GeSi5N8 [R-3m] by DFT (LDA) -> computed E_gap 2.4 eV